Calculated properties

La-Ni-Ga compound La2NiGa10 in I4/mmm; PET-OMat-S (machine-learned potential); E_f: -0.5 eV per atom
Au-In-Sn-Bi compound AuIn2SnBi in P3m1; GGA-PBEsol; volume per atom: 27 Å³ per atom
silver gallium aluminum selenide (Ag3Ga2AlSe6) in I-4, Cd-for-Ga substitution (CdGa) (site 2 of 3), substituted fraction x = 1/4; PET-OMat-S (machine-learned potential); substitution energy: 0.7 eV
Pt-Ni-Cu compound Pt4NiCu4 in I4/mmm, (001) surface, 7.3-Å-thick slab; r²SCAN; N(E) within ~0.2 eV of EF: 0.970 states/eV per atom